| Compound | Case | Method | Remark | Result |
|---|---|---|---|---|
| amorphous HfO₂ with 6.7×10¹⁴ OH/cm² | reaction O-H* + HfCp(NMe2)3 → O-Hf(C5H5)(NMe2)2* + HNMe2 (HfCp(NMe2)3 = (cyclopentadienyl)tris(dimethylamido)hafnium) at a full inhibitor layer of iodoethane (bound by EtI → C2H5* + I*; 1.7 per nm²), less one molecule per cell,, 1.19 nm² cell | r²SCAN+rVV10 | not checked against measurements; one patch of a glass that a learned potential made | TS energy relative to separated reactants -0.83 eV; E_TS − E_IS, with the adsorbed state as initial state (IS) 0.53 eV; transition-state destabilization by the inhibitor (positive if raised), inhibited minus uninhibited surface at their respective best sites 0.90 eV; ΔE_rxn (separated reactants → adsorbed products) -1.37 eV; reaction energy including product desorption, relative to the separated reactants -1.07 eV |
| amorphous SiO₂ with 4.1×10¹⁴ OH/cm² | reaction O-H* + Ru(PhEt)(Et-chd) → O-Ru(PhEt)(Et-chd·H)* (Ru(PhEt)(Et-chd) = (1-ethyl-1,4-cyclohexadiene)(ethylbenzene)ruthenium) at a full inhibitor layer of trimethoxy(propyl)silane (bound by Si(nPr)(OMe)3 + H* → SiC5H13O2* + CH4O; 2.8 per nm²), 1.45 nm² cell | optB88-vdW//r²SCAN+rVV10 | not checked against measurements; a structure isn't fully relaxed; from a constrained structure, not a true saddle; one patch of a glass that a learned potential made; the slab has a lower form | TS energy relative to separated reactants 5.37 eV; transition-state destabilization by the inhibitor (positive if raised), inhibited minus uninhibited surface at their respective best sites 6.54 eV |
| amorphous Si3N4 with 4.3 NH2 and 4.3 NH per nm² | reaction N-H* + MoCl5 → N-MoCl4* + HCl at a full inhibitor layer of 1,2-ethanedithiol (bound by ethanedithiol + NH2* → C2H5S2* + NH3; 3.4 per nm²), 1.16 nm² cell | rev-vdW-DF2//r²SCAN+rVV10 | not checked against measurements; its edge-sharing tetrahedra may be unusually reactive; one patch of a glass that a learned potential made; the reference layer relaxed to a lower form; the slab has a lower form | TS energy relative to separated reactants 1.20 eV; E_TS − E_IS, with the adsorbed state as initial state (IS) 2.21 eV; transition-state destabilization by the inhibitor (positive if raised), inhibited minus uninhibited surface at their respective best sites 2.04 eV; ΔE_rxn (separated reactants → adsorbed products) 0.15 eV; reaction energy including product desorption, relative to the separated reactants -0.07 eV |
| clean Ru(0001) | reaction HfCl4 → HfCl3* + Cl* at a full inhibitor layer of methanethiol (bound by MeSH → CH3S* + ½ H2; 6.3 per nm²), less one molecule per cell,, 1.57 nm² cell | optB88-vdW//r²SCAN+rVV10 | not checked against measurements; an unconfirmed saddle; the inhibitors move aside, over an unknown barrier | TS energy relative to separated reactants -1.22 eV; E_TS − E_IS, with the adsorbed state as initial state (IS) 0.34 eV; transition-state destabilization by the inhibitor (positive if raised), inhibited minus uninhibited surface at their respective best sites 1.03 eV |